First-principles data

1. ordered SnTe0.5S0.5 (P4/mmm, #123): PBEsol V/N 27.7 Å3/atom
2. ordered Ta0.5Nb0.5C (P4/mmm, #123): PET-MAD-S 1.6 (machine-learned potential) V/N 11.2 Å3/atom
3. Zr2N2O (I4/mmm), at 4.5 GPa: PBEsol a 3.944 Å, c lattice constant 10.96 Å, density 4.413 g/cc, average distance from each atom to its closest neighbor 2.016 Å
4. ordered Hf0.25Zr0.75O2 (C222, #21), biaxially strained by -1.5% in the (100) plane: PBE (remark: doubtful) direction-averaged hole mass m_h (harmonic mean) 1.920 m0
5. SnSSe (Cm, #8), biaxially strained by +1.2% in the (100) plane: PET-OMAD-S+D3(BJ) (machine-learned potential) strain energy per atom 1.557 meV atom⁻¹, average in-plane normal stress (+ tensile, − compressive) 0.897 GPa
6. TiO2 (P3121), +1% uniaxial strain along [11-20]: PBE+U effective mass of electrons 1.44 m0 [measured: unstrained TiO2 (anatase, I41/amd): electron mass = 1 m_e (smallest effective mass, slightly oxygen-deficient)]
7. Ti2YScO6 (P3m1, #156): r2SCAN formation energy -3.34 eV atom⁻¹
8. Fe3Pd2 (I4/mmm, #139), fixed Fe3Ni2 cell: PBEsol calculated electronic band gap 0.00 eV
9. Pt (platinum): PBE mean density of states in a window of roughly ±0.2 eV centred on E_F 1.885 states/eV per atom, mean Fermi velocity ⟨v_F⟩ 4.117 10⁵ m/s, arithmetic mean of the Voigt and Reuss shear moduli 62.84 GPa, Young's modulus E in the Hill approximation 174.3 GPa, elastic stiffness c11 322.8 GPa, elastic stiffness c12 224.5 GPa [measured: shear modulus = 64.1 GPa, Young's modulus = 168 GPa (fcc), C11 = 347 GPa (fcc), C12 = 251 GPa (cubic, single crystal, 298 K)]
10. Si2CN4 (Aea2, #41), biaxially strained by +1.2% in the (001) plane: GFN1-xTB (tight binding) strain energy per atom 4.145 meV atom⁻¹, average in-plane normal stress (+ tensile, − compressive) 3.842 GPa
11. cubic BTO (Pm-3m, #221), Pm-3m starting model: r2SCAN (remark: doubtful: it includes the strain energy of another functional's geometry) formation energy -3.36 eV atom⁻¹ [measured: BaTiO3 (P4mm): formation enthalpy = -3.4266 eV/atom (298 K)]
12. ZrTiN2 (P2/m), -1.2% uniaxial strain along [001]: MACE-MPA-0 (machine-learned potential) strain energy per atom 1.451 meV atom⁻¹, tension-positive uniaxial stress -3.521 GPa
13. Cs2NaBiI6 (Fm-3m, #225), biaxially strained by +0.75% in the (111) plane: r2SCAN (remark: doubtful) effective mass of electrons 0.35 m0
14. CuGe2 (I4/mcm, #140), initialized in the I4/mcm phase: PET-OMat-S (machine-learned potential) V/N 16.3 Å3/atom
15. Ta3W3N4 (P4mm, #99): PET-OMat-S (machine-learned potential) formation energy -0.66 eV atom⁻¹
16. LaRu3Pb2 (P6/mmm, #191): vdW-DF2 (remark: doubtful: it includes the strain energy of another functional's geometry) formation energy 0.48 eV atom⁻¹
17. PbAl2ZrO6 (P4/mmm, #123): SevenNet-0 (machine-learned potential) compression modulus 199 GPa
18. TiVO4 (Cmmm), -0.5% biaxial strain in the (010) plane: PBEsol+U magnetic moment per atom 0.17 μB per atom
19. MnFeCoNi (Pmm2, #25): LDA (remark: doubtful: the run may have ended in a false, metastable or unconverged electronic or spin state) magnetic moment per atom 0.00 μB per atom [measured: MnFeCoNi (fcc, Fm-3m): saturation moment per atom = 0.19 μB (as-cast, not at 0 K)]
20. Y2Sc2InN5 (I4/mmm, #139), biaxially strained by +0.5% in the (001) plane: PBE V/N 13.3 Å3/atom
21. Ca2Bi (I4/mmm, #139): PBE (remark: doubtful: the gap is so narrow that the bands may be crossed or inverted) calculated lowest direct bandgap 0.295 eV
22. Fe2Co2PtNi (P4mm, #99), biaxially strained by +1.2% in the (001) plane: PBE largest local spin magnetic moment μ_spin 2.807 μB, strain energy per atom 1.717 meV atom⁻¹, average in-plane normal stress (+ tensile, − compressive) 1.994 GPa
23. ordered Zr0.5Ti0.5S2 (P-3m1, #164), biaxially strained by -2.4% in the (0001) plane: PBE+D3(BJ) ε_⊥ (normal to the (0001) plane) 0.758 %
24. BiIn2SbTe6, two-dimensional (2D) nanosheet, uniaxial Δa/a_0 = -1%, with a the shortest lattice vector: PBE transverse in-plane strain ε_trans 0.341 %
25. Ga5AlP4As2 (P3m1, #156), -1.6% uniaxial strain parallel to [11-20]: PBE (remark: doubtful) effective mass of electrons 0.22 m0
26. orthorhombic tridymite (SiO2) (C2221), +0.75% biaxial strain in the (001) plane: non-SCC DFTB (tight binding) strain energy per atom 0.362 meV atom⁻¹, average in-plane normal stress (+ tensile, − compressive) 0.558 GPa
27. Pb2HfTiO6 (Amm2, #38): SevenNet-l3i5 (machine-learned potential) arithmetic mean of the Voigt and Reuss shear moduli 41.83 GPa, Young's modulus E in the Hill approximation 111.7 GPa, Poisson's ratio (Hill) 0.335, polycrystalline longitudinal sound velocity 4.389 km/s, transverse elastic wave velocity in the polycrystal 2.184 km/s, Debye temperature Θ_D from the average sound velocity 303.1 K
28. ordered ZnSe0.5Te0.5 (P3m1, #156): PET-MAD-S 1.6 (machine-learned potential) (remark: without LO-TO splitting) top zone-centre optical mode 207 cm-1
29. wurtzite CdTe (P63mc): PBE+SOC arithmetic mean of the Voigt and Reuss shear moduli 12.82 GPa, Young's modulus E in the Hill approximation 34.24 GPa, elastic stiffness c11 52.72 GPa, elastic stiffness c12 28.02 GPa, elastic stiffness c13 22.17 GPa, elastic stiffness c33 61.16 GPa [measured: CdTe (F-43m): shear modulus = 14 GPa (polycrystal, 298 K), Young's modulus = 38.1 GPa (literature aggregate value)]
30. Ti2NbGe6 (C222, #21), biaxially strained by -1% in the (010) plane: TPSS V/N 15.7 Å3/atom
31. CaMnSSe (Cm, #8), +1.6% uniaxial strain parallel to [100]: AM05 largest local spin magnetic moment μ_spin 4.247 μB
32. SnZnO2 (R3m, #160): MACE-MPA-0 (machine-learned potential) V/N 15.7 Å3/atom